hexagonal TaN (No. 186) | LDA (VWN) (remark: doubtful) | mean Fermi velocity 2.868 10⁵ m/s
L12 VPt3 | WC (remark: doubtful) | mean Fermi velocity 2.495 10⁵ m/s
tetra-auricupride (AuCu), +1.6% [110] uniaxial strain | rev-vdW-DF2 (remark: doubtful) | mean Fermi velocity 9.228 10⁵ m/s
cubic NbWMo2 (No. 225), cell parameters taken from NbWCr2 | r2SCAN (remark: doubtful) | mean Fermi velocity 7.514 10⁵ m/s
hexagonal GaS (No. 194), starting prototype: NiAs | MVS | mean Fermi velocity 7.807 10⁵ m/s
Ti (P6/mmm) | HSE12s | mean Fermi velocity 2.083 10⁵ m/s
CaIn2Sb (P4/mmm) | r2SCAN (remark: doubtful) | mean Fermi velocity 8.040 10⁵ m/s
orthorhombic In2AgSb (No. 38) | OFR2 | mean Fermi velocity 5.804 10⁵ m/s